DFT results

When CsRbK2Au2Sb2 in Pm, #6 is calculated with DFT-PBEsol, the volume is 35.8 Å³ per atom.